First-principles data

When NiAl(110) deposited on SiC(101̄0) (4H type) is calculated with r2SCAN+rVV10 (remark: this method failed its lab check), the ideal work of separation is 2.83 J/m^2, the metal–substrate work of adhesion Wa (not exceeding 2σ_metal) is 2.83 J/m^2 and the Young contact angle θY is 65 °. We ran r2SCAN+rVV10 with HSE06 band edges on monolayer HfS2 on Re(10-10) (remark: the sheet didn't stay whole; this method failed a lab check: a barrier's change between two contacts, against spectra) and found that its n-type barrier height is 0.542 eV and its p-type barrier height is 1.511 eV. When Cu(001) deposited on BaO-terminated cubic perovskite-type BaTiO₃(001) is calculated with r2SCAN+rVV10 with HSE06 band edges, the n-type barrier height is 2.33 eV. We ran r2SCAN+rVV10 on a Fm3̄m BaF₂(111)/Fm3̄m NiSi₂(111) junction (remark: this method missed its lab check) and found that its film-normal component of the film material's bulk static dielectric tensor is 7.33 and its electronic contribution to the film material's bulk dielectric constant along the normal is 2.30. When F4̄3m BeTe(110) with an I4̄2d CuInS₂(110) overlayer is calculated with r2SCAN+rVV10 (remark: this method missed its lab check), the CBO (CuInS₂ − BeTe) is -1.78 eV. We ran r2SCAN+rVV10 on an Im3̄m Ta(111)/P2₁/m In₆S₇(001) junction (remark: this method failed a lab check: work of separation) and found that its ideal work of separation is 3.01 J/m^2. When Pm-3m CuAu3(110) on Pna21 CdP2(100) is calculated with r2SCAN+rVV10 with HSE06 band edges (remark: this method failed a lab check: a barrier's change between two metals on one substrate), the n-type barrier height is 1.11 eV and the p-type barrier height is 1.01 eV. We ran r2SCAN+rVV10 on an Imma Zn₂SnO₄(010) [spinel (110)]/Fm3̄m Li₂Se(110) junction and found that its ideal work of separation is 1.77 J/m^2, its minimum distance across the interface d_min is 1.86 Å and its interface dipole (ID) is 0.01 eV. When B substituting for Si at the CoSi₂(110)/Si(110) interface (1.59·10¹⁴ at./cm²) is calculated with r2SCAN meta-GGA (remark: another sort of site lies lower; the contact is strongly strained; the reference site may not be converged; an idealized interface; this method failed its lab check), the impurity energy at the interface relative to the Si interior is -0.59 eV, the energy of segregation to the interface from within CoSi₂ is -1.44 eV and the ΔE for impurity transfer (bulk Si → bulk CoSi₂) is 0.85 eV. We ran r2SCAN meta-GGA on Re3Si on amorphous Al2O3 (remark: a learned potential made the glass) and found that its work function of the metal surface exposed by separating the interface is 4.606 eV and its unrelaxed work of adhesion is 1.361 J/m^2. When a P4/mmm FePt(001)/Fd3̄m MgIn₂S₄(100) junction is calculated with r2SCAN+rVV10, the minimum distance across the interface d_min is 2.30 Å and the interface dipole (ID) is -0.56 eV. We ran r2SCAN meta-GGA on a-Al₂O₃ with a largely disordered LaTi metal gate (remark: a learned potential made the glass; this method failed its lab check) and found that its EWF is 3.454 eV. We ran r2SCAN+rVV10 on Pt(111) deposited on SiC(110) (zinc blende type) and found that its interfacial distance is 2.08 Å. When a Fm3̄m AcH₂(111)/Pnma Ni₂Si(101) junction is calculated with r2SCAN+rVV10, the ideal work of separation is 2.38 J/m^2, the minimum distance across the interface d_min is 1.59 Å and the Φ(AcH₂) − Φ(Ni₂Si) is -2.76 eV. We ran r2SCAN meta-GGA on Nb3Os on ZnO(10-10) and found that its specific interface energy γi is 0.23 J/m^2. We ran r2SCAN+rVV10 on I-43d Y2C3(100) on P-6m2 LiPd(10-10) and found that its minimum distance across the interface d_min is 2.15 Å. We ran r2SCAN meta-GGA on a-ZrO₂ with a crystalline Os₃Au metal gate, interfacial oxygen 4.5 nm⁻² (remark: a learned potential made the glass) and found that its work function of the metal surface exposed by separating the interface is 6.019 eV and its unrelaxed work of adhesion is 2.076 J/m^2. We ran r2SCAN+rVV10 with HSE06 band edges on Ta(110) on TiO2-ended SrTiO3(001) (cubic perovskite structure) and found that its n-type barrier height is 0.07 eV. When Fm3̄m CdF₂(110) with an I4̄2d ZnSnP₂(110) overlayer is calculated with r2SCAN+rVV10 with HSE06 band edges, the VBO (ZnSnP₂ − CdF₂) is 4.38 eV and the CBO (ZnSnP₂ − CdF₂) is 0.87 eV. We ran r2SCAN+rVV10 on an I4/mmm Pt₂Si(101)/I4/mmm TiAl₃(101) junction and found that its ideal work of separation is 3.65 J/m^2, its minimum distance across the interface d_min is 2.38 Å and its Φ(Pt₂Si) − Φ(TiAl₃) is 0.51 eV. We ran r2SCAN+rVV10 on a P4/mmm MnPt(110)/F4̄3m InSb(110) junction (remark: this method failed a lab check: work of separation) and found that its ideal work of separation is 1.84 J/m^2. We ran r2SCAN+rVV10 on a P4̄m2 AlInP₂(112) [zincblende (110)]/I4̄2d CdSnP₂(110) junction, coincidence cell 3 and found that its work of separation W_sep is 1.76 J/m^2, its closest atomic contact across the interface is 2.36 Å and its interfacial dipole step Δ_dip is 0.00 eV. When Fm3̄m CaSe(100) with an I4̄2d CuGaTe₂(110) overlayer is calculated with r2SCAN+rVV10 with HSE06 band edges, the VBO (CuGaTe₂ − CaSe) is 1.43 eV and the CBO (CuGaTe₂ − CaSe) is -0.22 eV. When BeCo on top of AlGaN₂(0001) is calculated with r2SCAN meta-GGA, the specific interface energy γi is 0.85 J/m^2. When P-3m1 SnS2(0001) on Fm-3m HfO2(111) is calculated with r2SCAN+rVV10, the ideal work of separation is 0.45 J/m^2, the minimum distance across the interface d_min is 3.23 Å and the interface dipole (ID) is -0.57 eV. When In₀.₁₂₅Al₀.₂₅Ga₀.₆₂₅Sb/InSb₀.₂₅As₀.₇₅ grown on GaSb(001) is calculated with HSE06+SOC, the CBO (InSb0.25As0.75 − In0.125Al0.25Ga0.625Sb) is -1.033 eV, the VBO (In0.125Al0.25Ga0.625Sb − InSb0.25As0.75) is 0.271 eV, the calculated bandgap of In₀.₁₂₅Al₀.₂₅Ga₀.₆₂₅Sb is 0.821 eV and the calculated bandgap of InSb0.25As0.75 is 0.059 eV. When crystalline MoAlN2 on amorphous Al2O3 with 4.5 O/nm² between them is calculated with r2SCAN meta-GGA (remark: a learned potential made the glass; this method failed its lab check), the EWF is 4.919 eV. When a F4̄3m AlAs(110)/F4̄3m CdS(110) junction is calculated with r2SCAN+rVV10, the work of separation W_sep is 1.62 J/m^2, the closest atomic contact across the interface is 2.30 Å and the interfacial dipole step Δ_dip is 0.12 eV. When C₄₉-TiSi₂ on top of Si(001), with segregated Be is calculated with r2SCAN with HSE06 band edges (remark: this method failed its lab check), the n-type barrier height is 0.67 eV and the p-type barrier height is 0.45 eV. When Mo(110) on BeO(11−20) (wurtzite structure) is calculated with r2SCAN+rVV10, the interfacial distance is 2.25 Å. When Zn₀.₉₃₇₅Cd₀.₀₆₂₅O/Zn₀.₈₁₂₅Mg₀.₁₈₇₅O grown on GaN(0001) is calculated with HSE06+SOC (remark: this method failed a lab check: barrier for holes), the VBO (Zn0.9375Cd0.0625O − Zn0.8125Mg0.1875O) is 0.153 eV. We ran r2SCAN+rVV10 on a P6₄22 TaSi₂(101̄0)/I4₁/amd YVO₄(100) junction and found that its minimum distance across the interface d_min is 1.96 Å and its interface dipole (ID) is -0.79 eV.